First-principles data

hydrogen-terminated 4H-SiC(000-1) surface with bilayer-high steps, band of the Si-H stretch of SiH bonded to three C (2 modes per cell) at the reacting site before the step H* + H* → H2(g) (at two neighbouring atoms of a step's edge (Si-H and Si-H); with very narrow terraces), lateral cell size 2.6 nm² | r²SCAN+rVV10 | harmonic wavenumber of the band's lowest mode: 2129 cm-1 | harmonic wavenumber of the band's highest mode: 2137 cm-1